DFT results

Q: What does PBEsol + Boltzmann transport with a constant relaxation time give for SrHg3 (space group P63/mmc) (r2SCAN structure) (remark: the same calculation in r2SCAN missed its lab check on Hall coefficients for a constant mean free path; a component's sign depends on the scattering that is assumed)?
A: The ordinary RH (B ∥ a, B → 0, 295 K) is -3.05 ×10⁻¹⁰ m³/C, the normal Hall coefficient at 295 K in a weak magnetic field parallel to c (negative for n-type conduction) is 0.057 ×10⁻¹⁰ m³/C and the ordinary RH at 295 K (low-field limit, directional average, negative if electron-like) is -2.01 ×10⁻¹⁰ m³/C.

Q: What does r²SCAN + Boltzmann transport with a constant relaxation time give for tetragonal Bi₂LaLi (space group P4/nmm) (after r2SCAN structural relaxation) (remark: this method missed its lab check on Hall coefficients for a constant mean free path; without dispersion, so weakly bound layers or chains may lie too far apart; so anisotropic that a polycrystal's value can lie far from the mean)?
A: The ordinary RH (B ∥ a, B → 0, 295 K) is -30.7 ×10⁻¹⁰ m³/C, the normal Hall coefficient at 295 K in a weak magnetic field parallel to c (negative for n-type conduction) is 0.556 ×10⁻¹⁰ m³/C and the ordinary RH at 295 K (low-field limit, directional average, negative if electron-like) is -20.3 ×10⁻¹⁰ m³/C.

Q: What does r²SCAN + Boltzmann transport with a constant relaxation time give for orthorhombic Rh₂CaB₂ (space group Fddd) (relaxed using the r2SCAN functional, a the shortest axis and c the longest) (remark: this method missed its lab check on Hall coefficients for a constant mean free path)?
A: The ordinary RH (B ∥ a, B → 0, 295 K) is 16.5 ×10⁻¹⁰ m³/C, the ordinary Hall effect (OHE) coefficient in a weak b-axis magnetic field at 295 K (negative for electrons) is 3.17 ×10⁻¹⁰ m³/C, the normal Hall coefficient at 295 K in a weak magnetic field parallel to c (negative for n-type conduction) is -7.17 ×10⁻¹⁰ m³/C and the ordinary RH at 295 K (low-field limit, directional average, negative if electron-like) is 4.17 ×10⁻¹⁰ m³/C.

Task: estimate the PBEsol + Boltzmann transport with a constant mean free path result for Y3Cu4Sn4 (space group Immm) (r2SCAN structure, axes a < b < c) (remark: the same calculation in r2SCAN missed its lab check; so anisotropic that a polycrystal's value can lie far from the mean).
Answer: ordinary RH (B ∥ a, B → 0, 295 K) 6.69 ×10⁻¹⁰ m³/C, ordinary Hall effect (OHE) coefficient in a weak b-axis magnetic field at 295 K (negative for electrons) 7.34 ×10⁻¹⁰ m³/C, normal Hall coefficient at 295 K in a weak magnetic field parallel to c (negative for n-type conduction) 14.0 ×10⁻¹⁰ m³/C and ordinary RH at 295 K (low-field limit, directional average, negative if electron-like) 9.33 ×10⁻¹⁰ m³/C

Q: What does HSE06 + Boltzmann transport with a constant mean free path give for tetragonal Sn₄IrLi (space group I4/mcm) (after r2SCAN structural relaxation) (remark: the same calculation in r2SCAN missed its lab check; the mean Hall coefficient's sign depends on the scattering that is assumed; so anisotropic that a polycrystal's value can lie far from the mean)?
A: The ordinary RH (B ∥ a, B → 0, 295 K) is -8.68 ×10⁻¹⁰ m³/C, the normal Hall coefficient at 295 K in a weak magnetic field parallel to c (negative for n-type conduction) is -21.9 ×10⁻¹⁰ m³/C and the ordinary RH at 295 K (low-field limit, directional average, negative if electron-like) is -13.1 ×10⁻¹⁰ m³/C.

Q: What does HSE06 + Boltzmann transport with a constant mean free path give for orthorhombic In₂AuCa (space group Cmcm) (at the r2SCAN equilibrium geometry, lattice constants ordered a < c < b) (remark: the same calculation in r2SCAN missed its lab check)?
A: The ordinary RH (B ∥ a, B → 0, 295 K) is -2.85 ×10⁻¹⁰ m³/C, the ordinary Hall effect (OHE) coefficient in a weak b-axis magnetic field at 295 K (negative for electrons) is 3.11 ×10⁻¹⁰ m³/C, the normal Hall coefficient at 295 K in a weak magnetic field parallel to c (negative for n-type conduction) is 2.43 ×10⁻¹⁰ m³/C and the ordinary RH at 295 K (low-field limit, directional average, negative if electron-like) is 0.896 ×10⁻¹⁰ m³/C.

Task: estimate the PBEsol + Boltzmann transport with a constant mean free path result for orthorhombic SnIrY (space group Pnma) (r²SCAN meta-GGA geometry, axes labelled c, a, b from longest to shortest) (remark: the same calculation in r2SCAN missed its lab check; a component's sign depends on the scattering that is assumed; so anisotropic that a polycrystal's value can lie far from the mean).
Answer: ordinary RH (B ∥ a, B → 0, 295 K) 2.55 ×10⁻¹⁰ m³/C, ordinary Hall effect (OHE) coefficient in a weak b-axis magnetic field at 295 K (negative for electrons) -0.921 ×10⁻¹⁰ m³/C, normal Hall coefficient at 295 K in a weak magnetic field parallel to c (negative for n-type conduction) -0.042 ×10⁻¹⁰ m³/C and ordinary RH at 295 K (low-field limit, directional average, negative if electron-like) 0.529 ×10⁻¹⁰ m³/C

Q: What does HSE06 + Boltzmann transport with a constant relaxation time give for tetragonal Cu₂YGe₂ (space group I4/mmm) (after r2SCAN structural relaxation) (remark: the same calculation in r2SCAN missed its lab check on Hall coefficients for a constant mean free path)?
A: The ordinary RH (B ∥ a, B → 0, 295 K) is 0.870 ×10⁻¹⁰ m³/C, the normal Hall coefficient at 295 K in a weak magnetic field parallel to c (negative for n-type conduction) is -0.242 ×10⁻¹⁰ m³/C and the ordinary RH at 295 K (low-field limit, directional average, negative if electron-like) is 0.499 ×10⁻¹⁰ m³/C.

Q: What does LAK + Boltzmann transport with a constant mean free path give for Pt3Ge (space group I4/mcm) (r2SCAN structure) (remark: the same calculation in r2SCAN missed its lab check; the lattice has imaginary phonons at 295 K in one or more functionals)?
A: The ordinary RH (B ∥ a, B → 0, 295 K) is 12.9 ×10⁻¹⁰ m³/C, the normal Hall coefficient at 295 K in a weak magnetic field parallel to c (negative for n-type conduction) is -31.0 ×10⁻¹⁰ m³/C and the ordinary RH at 295 K (low-field limit, directional average, negative if electron-like) is -1.70 ×10⁻¹⁰ m³/C.

Task: estimate the PBEsol + Boltzmann transport with a constant mean free path result for hexagonal AuScSi (space group P6̄m2) (after r2SCAN structural relaxation) (remark: the same calculation in r2SCAN missed its lab check; a component's sign depends on the scattering that is assumed).
Answer: ordinary RH (B ∥ a, B → 0, 295 K) -29.5 ×10⁻¹⁰ m³/C, normal Hall coefficient at 295 K in a weak magnetic field parallel to c (negative for n-type conduction) 38.3 ×10⁻¹⁰ m³/C and ordinary RH at 295 K (low-field limit, directional average, negative if electron-like) -6.92 ×10⁻¹⁰ m³/C

Task: estimate the r²SCAN + Boltzmann transport with a constant relaxation time result for orthorhombic Cd₃Lu (space group Cmcm) (after r2SCAN structural relaxation, unit cell with c < a < b) (remark: this method missed its lab check on Hall coefficients for a constant mean free path; the mean Hall coefficient's sign depends on the scattering that is assumed).
Answer: ordinary RH (B ∥ a, B → 0, 295 K) -1.20 ×10⁻¹⁰ m³/C, ordinary Hall effect (OHE) coefficient in a weak b-axis magnetic field at 295 K (negative for electrons) -0.547 ×10⁻¹⁰ m³/C, normal Hall coefficient at 295 K in a weak magnetic field parallel to c (negative for n-type conduction) -0.159 ×10⁻¹⁰ m³/C and ordinary RH at 295 K (low-field limit, directional average, negative if electron-like) -0.635 ×10⁻¹⁰ m³/C

Task: estimate the r²SCAN + SOC + Boltzmann transport with a constant mean free path result for hexagonal CoZr₆As₂ (space group P6̄2m) (after r2SCAN structural relaxation) (remark: the same calculation in r2SCAN missed its lab check; so anisotropic that a polycrystal's value can lie far from the mean).
Answer: ordinary RH (B ∥ a, B → 0, 295 K) -1.01 ×10⁻¹⁰ m³/C, normal Hall coefficient at 295 K in a weak magnetic field parallel to c (negative for n-type conduction) 9.85 ×10⁻¹⁰ m³/C and ordinary RH at 295 K (low-field limit, directional average, negative if electron-like) 2.61 ×10⁻¹⁰ m³/C